ordered Ge0.5Si0.5C (space group R3m), (0001) in-plane biaxial strain of +0.8% / DFT-PBEsol / out-of-plane strain normal to (0001) -0.143 %
CaMg2As2 (space group P-3m1), -0.75% biaxial strain in the (0001) plane / DFT-PBEsol / out-of-plane strain normal to (0001) 0.465 %
hexagonal La2O2S (space group P-3m1), (0001) in-plane biaxial strain of +3% / DFT-PBEsol / out-of-plane strain normal to (0001) -2.632 %
ZnBeS2 (space group P3m1), (0001) in-plane biaxial strain of +3% / DFT-PBEsol / out-of-plane strain normal to (0001) -1.379 %